Computed values

| Crystal | System | Method | Remark | d(Ru–H) [Å] | Shortest Ru-Al bond distance [Å] | Longest Ru–Al bond [Å] | Length of the shortest ruthenium–ruthenium bond [Å] | Maximum Ru–Ru bond length [Å] |
|---|---|---|---|---|---|---|---|---|
| RuAl(110) (clean surface) | surface Ru atom (bonded to H, 6 Al and 4 Ru; level with the adsorbate-free surface's top heavy atom) beside intact adsorbed (2,4-dimethylpentadienyl)(ethylcyclopentadienyl)ruthenium, θ = 1.00 nm⁻² | r2SCAN+rVV10 | partly dissociated, with a bond stretched by over 18% | 2.07 | 2.50 | 2.61 | 2.94 | 3.01 |